Calculated properties

compound	symmetry	system	theory	remark	result
Ag3Al4	R3m	-	EAM (force field)	doubtful: it relaxed to a cell whose proportions differ from the given one's by over 8%	Voigt–Reuss–Hill shear modulus 29.79 GPa; polycrystalline Young's modulus (Hill) 81.07 GPa; second-order elastic constant C<sub>11</sub> 143.1 GPa; second-order elastic constant C<sub>12</sub> 77.98 GPa; second-order elastic constant C<sub>13</sub> 70.91 GPa; second-order elastic constant C<sub>33</sub> 146.5 GPa
rhombohedral ordered Ge<sub>1.5</sub>Si<sub>1.5</sub>N<sub>4</sub>	R3	In-for-Ge substitution, substitution level 1/6	HSE06+D3(BJ)	doubtful	computed widest gap in the density of states around E<sub>F</sub> 3.167 eV; net spin magnetic moment per cell 0.997 μ_B; largest atomic spin magnetic moment 0.438 μ_B
triclinic Br1 Mo1 Te4	P-1	two-dimensional (2D) nanosheet, layer count 2	PBE+D3(BJ)	-	IP 4.88 eV
hexagonal Al6 Co1 Rh1	P-6m2	Zn-for-Al substitution (next to 3 Rh), substitution level 1/24	PBE	-	electronic density of states near the Fermi level (within about 0.4 eV) 0.221 states/eV per atom